crystal, case, method, remark, result
β-Si3N4(0001) with 6.0 NH2/nm² and 6.0 NH/nm², "band of the N-H stretch of hydrogen-bonded NH2 bonded to Mo and Si (one mode per cell) at the reacting site after the step Mo(CO)6 → Mo(CO)5* + CO, lateral cell size 1.5 nm²", rev-vdW-DF2, such values missed their lab check in r2SCAN+rVV10; the product may have lower forms, harmonic vibrational frequency 3198 cm-1
orthorhombic Hf0.5Zr0.5O2 slab between the (111) surfaces of two TiN electrodes, N atom (bonded to 6 Ti at 2.13 to 2.16 Å; 3.0 Å from the defect's centre; 3.5 Å into the electrode from the electrode's outer plane that the polarization points towards) at an N vacancy (3.5 Å into the electrode from the electrode's outer plane that the polarization points towards) in a stack, LAK ΔSCF on r²SCAN geometries, atoms' shifts narrowly missed their lab check; one small model of the interface; the stack's own moments are left out, N 1s binding energy shift with respect to the same atom without the defect 0.07 eV